Relaxed structures from a DFT study of a free-standing (-111) film of 6 cation layers cut from monoclinic (P21/c) HfO2; bare, doped with 2 Al for Hf and 1 O vacancy per 44 Å² cell

They can include metastable forms, forms that only their symmetry keeps from distorting, and reference structures, such as a clean host or a free molecule. Many lattices were held, and may come from another functional. Learned potentials proposed many of the starting structures, and made any amorphous part.

A film (2 Al, 22 Hf and 47 O atoms), relaxed in r2SCAN+rVV10:
71
Lattice="6.6928 0 0 3.2212 6.5086 0 0 0 31.7" pbc="T T F"
O 8.454 4.389 7.005
O 5.493 3.553 7.45
O 0.267 0.226 7.568
Hf 3.511 4.51 7.903
O 3.352 2.413 7.995
O 3.953 0.034 8.12
Hf 5.336 1.615 8.178
Hf 7.097 4.492 8.433
Hf 2.045 0.908 8.468
O 7.288 2.353 8.969
O 5.106 5.436 9.16
O 8.999 4.669 9.489
O 5.102 1.844 10.146
O 2.33 1.16 10.524
O 6.841 4.264 10.74
Hf 7.039 2.096 11.069
O 0.174 0.062 11.272
Hf 5.329 5.625 11.293
O 4.011 4.082 11.534
Hf 8.785 4.991 11.484
Hf 3.823 2.08 11.765
O 7.295 6.406 12.074
O 1.861 2.973 12.274
O 5.733 2.295 12.629
O 5.142 5.913 13.32
O 9.023 5.203 13.688
O 3.597 1.829 13.878
Hf 7.059 6.135 14.19
Hf 2.105 3.21 14.485
O 6.884 4.132 14.526
O 7.47 1.651 14.632
Hf 5.559 2.551 14.661
Hf 3.821 6.145 14.883
O 4.072 3.945 15.274
O 5.325 0.561 15.41
O 5.744 6.445 15.726
O 1.972 3.338 16.513
O 5.782 2.729 16.876
O 3.595 5.864 16.985
Hf 3.819 3.7 17.448
O 7.5 5.705 17.631
Hf 2.391 0.105 17.703
Hf 5.603 0.745 17.672
O 3.699 1.694 17.866
Hf 7.321 3.705 18.004
O 0.9 1.414 18.329
O 5.377 4.711 18.482
O 2.43 4.121 18.953
O 5.463 0.836 19.756
O 6.831 3.146 19.927
O 2.668 0.255 20.029
Hf 0.739 1.212 20.425
O 4.273 3.266 20.392
Al 3.96 1.518 20.55
Hf 5.721 4.648 20.634
Al 2.622 4.145 20.775
O 3.791 5.631 21.105
O 2.212 2.407 21.241
O 7.684 5.035 21.434
O 4.292 1.434 22.312
O 7.242 1.18 22.561
O 5.525 4.171 22.732
O 2.721 4.147 22.999
Hf 3.959 5.733 23.193
Hf 2.485 2.098 23.361
Hf 7.439 5.034 23.414
Hf 5.597 2.051 23.704
O 5.776 6.46 23.847
O 7.4 3.134 24.235
O 8.915 6.423 24.157
O 3.968 2.407 24.695
